DFT results

Task: estimate the HSE06 on r²SCAN geometries result for an In atom (bonded to 6 O; 3.02 Å from the defect) at interstitial H (charge -1; as H on metal; nearest metals Ga at 1.6 Å, Zn at 2.0 Å, Ga at 2.8 Å, In at 3.0 Å and Ga at 3.3 Å) in amorphous InGaZnO4 (remark: such values missed their lab check, which had only other elements; a learned potential made the glass; usually not the lowest form at this charge; includes a lasting rearrangement of the glass).
Answer: quadrupole coupling constant C_Q of ¹¹⁵In -221 MHz